1. Ti4Au3Zn2 in C2/m, no. 12: DFT-r2SCAN total magnetic moment per atom 0.0 Bohr magnetons per atom
2. Fe4Au in I4/m: DFT-r2SCAN total magnetic moment per atom 2.3 Bohr magnetons per atom
3. MgCo4Ga11 in P2/m, no. 10: DFT-r2SCAN total magnetic moment per atom 0.0 Bohr magnetons per atom
4. Ti8V2Fe in C2/m: DFT-r2SCAN total magnetic moment per atom 0.1 Bohr magnetons per atom
5. D019 trinickel aluminide: DFT-r2SCAN total magnetic moment per atom 0.0 Bohr magnetons per atom [lab value: Ni3Al (L12, Pm-3m): saturation moment per atom 0.0575 μB]
6. V3OF11 in P1, no. 1: r2SCAN+U+rVV10 total magnetic moment per atom 0.1 Bohr magnetons per atom
7. CoRh12Ir3 in P4/mmm, no. 123: DFT-r2SCAN total magnetic moment per atom 0.0 Bohr magnetons per atom
8. ZrNbCo in Fmmm: DFT-r2SCAN total magnetic moment per atom 0.0 Bohr magnetons per atom
9. Y6FeTe2 in P-62m, no. 189: r2SCAN+rVV10 total magnetic moment per atom 0.2 Bohr magnetons per atom
10. Hg3PuTe2F6 in C2/m, no. 12: r2SCAN+rVV10 total magnetic moment per atom 0.3 Bohr magnetons per atom
11. FeSCl7 in P21/c, no. 14: r2SCAN+U+rVV10 total magnetic moment per atom 0.0 Bohr magnetons per atom
12. Ti2Co3Pt3 in Pmmm: DFT-r2SCAN total magnetic moment per atom 0.3 Bohr magnetons per atom
13. Zr2FeGa8 in P4/mmm: DFT-r2SCAN total magnetic moment per atom 0.0 Bohr magnetons per atom
14. KMnIn2Cl5 in Cmc21, no. 36: r2SCAN+U+rVV10 total magnetic moment per atom 0.0 Bohr magnetons per atom
15. KPb2MnBr8 in P2/m, no. 10: r2SCAN+U+rVV10 total magnetic moment per atom 0.0 Bohr magnetons per atom
16. MnAu5 in P4/mmm: DFT-r2SCAN total magnetic moment per atom 0.7 Bohr magnetons per atom
17. TlNiO3 in P21/c: r2SCAN+U total magnetic moment per atom 0.2 Bohr magnetons per atom
18. Cs2MoF7 in C2/c, no. 15: r2SCAN+U total magnetic moment per atom 0.1 Bohr magnetons per atom
19. MnPd6Cu in Fm-3m, no. 225: DFT-r2SCAN total magnetic moment per atom 0.0 Bohr magnetons per atom
20. HfZr3Co8 in R3m: DFT-r2SCAN total magnetic moment per atom 0.7 Bohr magnetons per atom
21. La4RuSn in C2/c: DFT-r2SCAN total magnetic moment per atom 0.1 Bohr magnetons per atom
22. Y2CoGe3 in Pmm2, no. 25: DFT-r2SCAN total magnetic moment per atom 0.0 Bohr magnetons per atom
23. LiSr2RuO6 in P21/c, no. 14: DFT-r2SCAN total magnetic moment per atom 0.1 Bohr magnetons per atom
24. BaLa5Sn3 in P63/mcm: DFT-r2SCAN total magnetic moment per atom 0.4 Bohr magnetons per atom